Simulation summary

When diffusion of Ag along the fcc Rh Σ5 (310)[001] symmetric tilt GB is calculated with GGA-PBEsol (remark: the same calculation in r2SCAN missed its lab check), the Ag_Rh–V_Rh pair migration barrier along [001] is 1.46 eV and the Ag_Rh–V_Rh pair migration barrier along [1-30] is 1.51 eV.